Calculated properties

Au12In3Sn (space group Pmm2, orthorhombic) was studied in DFT (r2SCAN), where its Au 5d projected DOS at the Fermi level (states/eV per Au atom) equals 0.084, its In 5s projected DOS at the Fermi level (states/eV per In atom) equals 0.14, its In 5p projected DOS at the Fermi level (states/eV per In atom) equals 0.35, its Sn 5s projected DOS at the Fermi level (states/eV per Sn atom) equals 0.13 and its Sn 5p projected DOS at the Fermi level (states/eV per Sn atom) equals 0.39.
Within DFT (r2SCAN), Y2FeSi2 (space group Immm, orthorhombic) is found to have an Y 4d projected DOS at the Fermi level (states/eV per Y atom) of 0.52, a Fe 3d projected DOS at the Fermi level (states/eV per Fe atom) of 0.70 and a Si 3p projected DOS at the Fermi level (states/eV per Si atom) of 0.12.
Within DFT (r2SCAN), La3PdGe3 (space group C2/m, monoclinic) is found to have a La 5d projected DOS at the Fermi level (states/eV per La atom) of 0.44, a La 4f projected DOS at the Fermi level (states/eV per La atom) of 0.042, a Pd 4d projected DOS at the Fermi level (states/eV per Pd atom) of 0.11, a Ge 4s projected DOS at the Fermi level (states/eV per Ge atom) of 0.013 and a Ge 4p projected DOS at the Fermi level (states/eV per Ge atom) of 0.15.
Ni5Al3Ge2 (space group Cmcm, orthorhombic) was studied in DFT (r2SCAN), where its Ni 3d projected DOS at the Fermi level (states/eV per Ni atom) equals 0.41, its Al 3p projected DOS at the Fermi level (states/eV per Al atom) equals 0.19, its Ge 4s projected DOS at the Fermi level (states/eV per Ge atom) equals 0.029 and its Ge 4p projected DOS at the Fermi level (states/eV per Ge atom) equals 0.22.
In2Hf3S6 (space group C2/m, monoclinic) was studied in DFT (r2SCAN), where its In 5s projected DOS at the Fermi level (states/eV per In atom) equals 0.047, its In 5p projected DOS at the Fermi level (states/eV per In atom) equals 0.37, its Hf 5d projected DOS at the Fermi level (states/eV per Hf atom) equals 0.70 and its S 3p projected DOS at the Fermi level (states/eV per S atom) equals 0.083.
Fe2Ni5Ga (space group Fmmm, orthorhombic) was studied in DFT (r2SCAN), where its Fe 3d projected DOS at the Fermi level (states/eV per Fe atom) equals 0.60, its Ni 3d projected DOS at the Fermi level (states/eV per Ni atom) equals 0.56, its Ga 4s projected DOS at the Fermi level (states/eV per Ga atom) equals 0.054 and its Ga 4p projected DOS at the Fermi level (states/eV per Ga atom) equals 0.26.
AuGaBi3 (space group Ima2, orthorhombic) was studied in r2SCAN+rVV10, where its Au 5d projected DOS at the Fermi level (states/eV per Au atom) equals 0.065, its Ga 4s projected DOS at the Fermi level (states/eV per Ga atom) equals 0.076, its Ga 4p projected DOS at the Fermi level (states/eV per Ga atom) equals 0.17, its Bi 6s projected DOS at the Fermi level (states/eV per Bi atom) equals 0.029 and its Bi 6p projected DOS at the Fermi level (states/eV per Bi atom) equals 0.33.
Within DFT (r2SCAN), Y4CuBi (space group P2_1/m, monoclinic) is found to have an Y 4d projected DOS at the Fermi level (states/eV per Y atom) of 0.73, a Cu 3d projected DOS at the Fermi level (states/eV per Cu atom) of 0.069, a Bi 6s projected DOS at the Fermi level (states/eV per Bi atom) of 0.011 and a Bi 6p projected DOS at the Fermi level (states/eV per Bi atom) of 0.13.
Within DFT (r2SCAN), Ti3PdC (space group C2/m) is found to have a Ti 3d projected DOS at the Fermi level (states/eV per Ti atom) of 1.00, a Pd 4d projected DOS at the Fermi level (states/eV per Pd atom) of 0.31 and a C 2p projected DOS at the Fermi level (states/eV per C atom) of 0.074.
Within DFT (r2SCAN), Ba2AgAu4In3 (space group P-4m2, tetragonal) is found to have a Ba 5d projected DOS at the Fermi level (states/eV per Ba atom) of 0.61, an Ag 4d projected DOS at the Fermi level (states/eV per Ag atom) of 0.040, an Au 5d projected DOS at the Fermi level (states/eV per Au atom) of 0.083, an In 5s projected DOS at the Fermi level (states/eV per In atom) of 0.058 and an In 5p projected DOS at the Fermi level (states/eV per In atom) of 0.85.
Within r2SCAN+rVV10, SrSnAs (space group P4/nmm) is found to have a Sr 4d projected DOS at the Fermi level (states/eV per Sr atom) of 0.11, a Sn 5s projected DOS at the Fermi level (states/eV per Sn atom) of 0.047, a Sn 5p projected DOS at the Fermi level (states/eV per Sn atom) of 0.36, an As 4s projected DOS at the Fermi level (states/eV per As atom) of 0.003 and an As 4p projected DOS at the Fermi level (states/eV per As atom) of 0.32.
Sr3Ag8 (space group Immm) was studied in DFT (r2SCAN), where its Sr 4d projected DOS at the Fermi level (states/eV per Sr atom) equals 0.49 and its Ag 4d projected DOS at the Fermi level (states/eV per Ag atom) equals 0.030.